DFT results

When RbInTe₂ (I4/mcm) is calculated with rev-vdW-DF2, the atomic volume is 36.1 Å³ per atom.
When half-Heusler TiNiGe (F-43m) (temperature: 300, bands: hse06, carriers: holes, doping: 19) is calculated with strained cells' stresses (r²SCAN), the longitudinal modulus used as AMSET input is 285 GPa.